ordered Ge<sub>0.75</sub>Si<sub>0.25</sub>O<sub>2</sub> (C2), Al<sub>Ge</sub> (site 2 of 2), 1 in 6 by r2SCAN meta-GGA (remark: doubtful) -> substitution energy E<sub>sub</sub> -0.9 eV
Ga<sub>4</sub>InAlP<sub>4</sub>As<sub>2</sub> (Cm), (010) surface plane, 17.8 Å film by DFT (PBE) -> calculated VBM–CBM gap 0.8 eV
ordered Mo<sub>0.5</sub>W<sub>0.5</sub>Se<sub>2</sub> (C2/m), 2D sheet, 1 layer by PBE+D3(BJ) -> ionisation energy 5.2 eV
InSbTeSe<sub>2</sub>, 2D sheet by DFT (PBEsol) -> E<sub>mix</sub> (reference: InSbSe<sub>3</sub> and InSbTe<sub>3</sub> sheets of the same type) 3.150 meV per atom